crystal; system; method; a_iso(¹¹B) [MHz]; b(¹¹B) (A∥ = a + 2b) [MHz]; ¹¹B quadrupolar coupling constant CQ [MHz]; spin density integrated over the atom's Voronoi cell [electrons]
h-boron nitride; nearest-neighbor V_B–H_i pair, at the measured lattice, charge 0, spin 1, about C2v symmetry, nucleus: B with 3 N at 1.40 to 1.45 Å, 1.4 Å from the atom with the most spin, mean of 2 alike, the lower in isotropic coupling's size of 2 such; DD-PBE0 on HSE06 geometries; -6.50; 3.47; 3.50; 0.004
silicon-I; nearest-neighbor B_Si–Mn_i pair, charge +1, spin 5/2, about C3v symmetry, nucleus: B with 4 Si at 2.09 to 2.18 Å and 1 Mn at 2.21 Å, part of the defect, 2.21 Å from the atom with the most spin; PBEsol on HSE06 geometries; -3.55; 0.55; -0.69; 0.100